Computed values

Formula	Symmetry	System	Method	Result
hexagonal close-packed Sr	-	(10-10) surface, slab thickness = 14.5 Å	GGA-PBEsol	average distance from each atom to its closest neighbor 4.131 angstrom; slab thickness between the outermost nuclei 12.02 angstrom; minimum atomic pair distance r_min 4.102 angstrom
D019 Ni3Sn	-	(0001) surface, slab thickness = 4.2 Å	GGA-PBEsol	average distance from each atom to its closest neighbor 2.470 angstrom; slab thickness between the outermost nuclei 2.574 angstrom; minimum atomic pair distance r_min 2.414 angstrom
WGeSi	Cmcm, No. 63	(001) surface, slab thickness = 9.2 Å	DFT-LDA	average distance from each atom to its closest neighbor 2.530 angstrom; slab thickness between the outermost nuclei 7.361 angstrom; minimum atomic pair distance r_min 2.496 angstrom
Ti2AgCu	P4mm, No. 99	(110) surface, slab thickness = 4.5 Å	GGA-PBEsol	average distance from each atom to its closest neighbor 2.534 angstrom; slab thickness between the outermost nuclei 2.508 angstrom; minimum atomic pair distance r_min 2.447 angstrom
TaNbCN	R3m	(11-20) surface, 4.7 Å film	GGA-PBEsol	average distance from each atom to its closest neighbor 2.130 angstrom; slab thickness between the outermost nuclei 3.176 angstrom; minimum atomic pair distance r_min 2.066 angstrom
Ru2PtNi	C2/m, No. 12	(010) surface, slab thickness = 4.0 Å	GGA-PBE	average distance from each atom to its closest neighbor 2.497 angstrom; slab thickness between the outermost nuclei 2.692 angstrom; minimum atomic pair distance r_min 2.375 angstrom
In2GaAs3	P3m1, No. 156	(11-20) surface, slab thickness = 4.3 Å	GGA-PBE	average distance from each atom to its closest neighbor 2.536 angstrom; slab thickness between the outermost nuclei 2.829 angstrom; minimum atomic pair distance r_min 2.444 angstrom
ordered Bi2S1.5Te1.5	Cm, No. 8	ultrathin sheet, 1 monolayer	PBE+D3(BJ)	average distance from each atom to its closest neighbor 2.907 angstrom; thickness t measured between outermost atomic centres 7.336 angstrom; unit-cell edge length a 4.167 angstrom; lattice constant b 7.194 angstrom
B2 W0.5Mo0.5	-	(110) surface, slab thickness = 17.9 Å	GGA-PBE	average distance from each atom to its closest neighbor 2.710 angstrom; slab thickness between the outermost nuclei 15.61 angstrom; minimum atomic pair distance r_min 2.657 angstrom
ordered CuAl0.5Ga0.5O2	P-3m1, No. 164	(11-20) surface, slab thickness = 4.4 Å	GGA-PBE	average distance from each atom to its closest neighbor 1.832 angstrom; slab thickness between the outermost nuclei 3.121 angstrom; minimum atomic pair distance r_min 1.768 angstrom
HfWC	P3m1, No. 156	(11-20) surface, slab thickness = 6.2 Å	GGA-PBE	average distance from each atom to its closest neighbor 2.103 angstrom; slab thickness between the outermost nuclei 4.756 angstrom; minimum atomic pair distance r_min 2.000 angstrom
Ag3Sb	Pmmn, No. 59	(100) surface, slab thickness = 7.2 Å	GGA-PBEsol	average distance from each atom to its closest neighbor 2.882 angstrom; slab thickness between the outermost nuclei 5.198 angstrom; minimum atomic pair distance r_min 2.795 angstrom